Calculated properties

Task: estimate the DFT (PBEsol) result for orthorhombic Li3TaO4 (lithium orthotantalate) in Pmn2_1, #31 (at 7.5 GPa).
Answer: conduction-band effective mass 0.99 m₀

Task: estimate the PBEsol+DMFT result for hexagonal Y3RuSn3Ge2 in P-62m, #189.
Answer: calculated band gap Eg 0.00 eV

Q: What does DFT-LDA give for trigonal TiTa2S2Se4 in P3m1, #156?
A: The volume is 20.1 Å^3/atom.

Q: What does PET-OMat-S (machine-learned potential) give for monoclinic NiPd3Au2Sn8 in Pm, #6?
A: The polycrystalline shear modulus in the Voigt-Reuss-Hill approximation is 23.62 GPa, the aggregate Young's modulus Y (VRH) is 64.34 GPa, the Hill-averaged Poisson ratio is 0.362, the polycrystalline longitudinal sound velocity is 3.438 km/s, the polycrystalline transverse sound velocity is 1.599 km/s and the Debye temperature derived from elastic moduli is 191.0 K.

Q: What does DFT (PBEsol) give for tetragonal Sr2CaPBi in P4/mmm, #123?
A: The heat of formation is -0.94 eV atom⁻¹.

Task: estimate the DFT (PBEsol) result for tetragonal ordered NaZnAs0.5P0.5 in P-4m2, #115.
Answer: B0 52 GPa

Q: What does DFT (PBEsol) give for Li2TaBiO6 in R3?
A: The softest optical mode frequency at q = 0 (negative if unstable) is 155.9 cm⁻¹, the ε∞ (isotropic average) is 6.162, the threshold energy for strong absorption (10 per micrometer) is 2.216 eV, the R(589 nm) is 28.19 %, the optical constant n at 589 nm is 3.239 and the k (589 nm) is 0.269.

Q: What does DFT-LDA give for orthorhombic ordered VTa0.5Nb0.5O4 in Pnc2, #30 (at 12 GPa)?
A: The density of electronic states g(E) within roughly 0.4 eV on either side of the Fermi level is 0.462 states/eV per atom, the degree of spin polarisation around EF is 19.25 % and the max. atomic spin moment ms is 1.397 μ_B.

Task: estimate the DFT (PBEsol) result for trigonal Pb2NiF6 in P-3m1, #164.
Answer: conduction-band effective mass 1.86 m₀

Q: What does r2SCAN meta-GGA give for rhombohedral NaLiGeTeO6 in R3, #146 (under biaxial strain of +2% in the (0001) plane, other dimensions fixed) (remark: doubtful)?
A: The hole effective mass (harmonic mean over directions) is 4.483 m₀.

Q: What does r2SCAN+D3(BJ) give for rhombohedral CaPS3 in R-3, #148 (+1.5% uniaxial strain parallel to [1-100])?
A: The volume is 23.6 Å^3/atom.

Task: estimate the r2SCAN+D3(BJ) result for monoclinic CuF3 (copper(III) fluoride) in C2/m, #12 ([010]–[001] shear strain: +1.5%).
Answer: max. atomic spin moment ms 1.124 μ_B, median optical transition energy 3.580 eV, strain-induced change in total energy 0.104 meV per atom and shear stress τ 0.187 GPa

Q: What does HSE06 hybrid DFT give for hexagonal MoN (molybdenum mononitride) in P6_3/mmc, #194 ([0001]–[11-20] shear strain: +4.5%)?
A: The density of electronic states g(E) within roughly 0.2 eV on either side of the Fermi level is 0.280 states/eV per atom, the strain-induced change in total energy is 16.75 meV per atom and the shear stress τ is 11.97 GPa.

Task: estimate the DFT-LDA result for trigonal LaLuAl2O6 in P-3m1, #164 (at 5 GPa).
Answer: calculated minimum direct band gap 3.786 eV

Q: What does GW (G0W0 from r2SCAN) give for CsNaO2 in C2/c?
A: The calculated minimum direct band gap is 4.135 eV.

Task: estimate the r2SCAN+D3(BJ) result for orthorhombic CSe2 (carbon diselenide) in Cmce, #64.
Answer: D_calc 3.262 g/cm^3, average nearest-neighbor distance 1.696 Å, unit-cell parameter a 6.635 Å, cell parameter along the b axis 5.844 Å, c-axis length 8.925 Å and average Se-site bond length (first coordination sphere) 1.696 Å

Task: estimate the r2SCAN meta-GGA result for cubic Sn3PbTe4 in Pm-3m, #221 (at 1.5 GPa).
Answer: volume 32.0 Å^3/atom

Q: What does SevenNet-l3i5 (machine-learned potential) give for hexagonal HfPtSi in P-62m, #189?
A: The heat of formation is -1.08 eV atom⁻¹.

Task: estimate the HSE06 hybrid DFT result for orthorhombic Mg2TiO4 (magnesium orthotitanate) in Imma, #74 (-2.4% (010) biaxial strain).
Answer: distance from Ti to its farthest first-shell neighbor 1.871 Å and relative change in the (010) interplanar spacing 1.661 %

Q: What does DFT (PBEsol) give for tetragonal Ca3Cu2O4Cl2 in I4/mmm, #139 (+2% (100) biaxial strain)?
A: The volume is 14.4 Å^3/atom.

Q: What does HSE06 hybrid DFT give for trigonal ordered Hf0.8Zr0.2Se1.6Te0.4 in P3m1, #156 (at 2 GPa)?
A: The calculated band gap Eg is 0.00 eV.

Q: What does PBEsol+DMFT give for orthorhombic TiV2CrN4 in Cmmm, #65?
A: The maximum long-time d-shell magnetic moment in the paramagnetic phase is 1.873 μ_B and the maximum equal-time d-shell moment is 2.454 μ_B.

Task: estimate the r2SCAN meta-GGA result for trigonal GaAl2P3 in P3m1, #156 (+0.8% uniaxial strain parallel to [0001]).
Answer: strain-induced change in total energy 0.635 meV per atom and axial stress under uniaxial loading (tensile positive) 1.297 GPa

Task: estimate the MACE-MPA-0 (machine-learned potential) result for monoclinic HfGeSi2O8 in Pm, #6 (remark: without LO-TO splitting).
Answer: maximum zone-center phonon frequency (no LO-TO splitting) 871 cm⁻¹

Task: estimate the r2SCAN meta-GGA result for trigonal KTlZn2P2 in P-3m1, #164.
Answer: elastic stiffness c13 15.85 GPa, elastic stiffness c33 54.57 GPa, elastic stiffness c44 19.36 GPa, Hill-averaged Poisson ratio 0.232, polycrystalline longitudinal sound velocity 4.079 km/s and polycrystalline transverse sound velocity 2.409 km/s

Task: estimate the r2SCAN+rVV10 result for tetragonal Nb2CoZn in P4/mmm, #123.
Answer: heat of formation -0.02 eV atom⁻¹

Task: estimate the DFT (PBEsol) result for SnGeSi4N8 in Pm (+1% uniaxial strain along [100], other dimensions held).
Answer: strain-induced change in total energy 0.835 meV per atom and axial stress under uniaxial loading (tensile positive) 2.548 GPa

Task: estimate the vdW-DF-cx result for KOsOBr4 in C2/m (-0.8% uniaxial strain along [001]).
Answer: calculated band gap Eg 0.00 eV

Task: estimate the DFT (PBEsol) result for YMnCuSb2 in I-4m2 (remark: not the ground state).
Answer: density of electronic states g(E) within roughly 0.2 eV on either side of the Fermi level 0.738 states/eV per atom, degree of spin polarisation around EF -48.59 %, max. atomic spin moment ms 3.250 μ_B, magnetocrystalline anisotropy energy (positive for an easy axis) -0.173 meV per atom, MAE per unit volume (positive for easy-axis anisotropy) -1.341 MJ/m³ and orbital moment m_orb of the most strongly magnetic element 0.038 μ_B

Q: What does DFT (PBEsol) give for monoclinic Cd4PbS3Te2 in Cm, #8?
A: The hole effective mass (harmonic mean over directions) is 1.296 m₀.

Q: What does HSE06 hybrid DFT give for monoclinic VNi2Te6 in C2/m, #12?
A: The magnetic moment per atom is 0.21 μ_B/atom.

Q: What does r2SCAN meta-GGA give for Nb5C4N in R-3m (at 2.5 GPa)?
A: The density of electronic states g(E) within roughly 0.2 eV on either side of the Fermi level is 0.368 states/eV per atom.